Formula  Case  Method  Remark  E_B(F 1s) (adsorbate-free surface E_vac = 0, calibrated to one experimental line) [eV]
fluorinated wurtzite ZnO(0001), with 5.6 bridging F per nm²  surface F atom (bonded to H and Zn; 0.7 Å above the adsorbate-free surface's top heavy atom; one of 2 alike) beside reacted acetic acid (split into C2H3O2 (on Zn) and H (on F)), coverage 0.92 per nm²  HSE06 ΔSCF on r2SCAN+rVV10 geometries  its lab check passed, but had no case like this; the slab has an unscreened polarization field; the slab's own field lowers the top's lines by roughly 0.2 eV against the substrate's; other products may be lower  690.67